Calculated properties

When a two-dimensional crystal of monoclinic TeO3 (C2/m, No. 12) (2-layer slab) is calculated with N12-SX, the effective mass of electrons is 0.45 mₑ.